Simulation summary

HSE run on Y2C3N6 (space group R-3c), +1.2% biaxial strain in the (0001) plane finished: length of lattice vector a = 6.536 Å, unit cell dimension c = 29.44 Å, crystallographic density D_x = 2.725 g/cm3, mean distance to the closest neighbouring atom = 1.425 Å, min. Y–1NN distance = 2.343 Å, longest center-to-vertex distance in the Y coordination polyhedron = 2.395 Å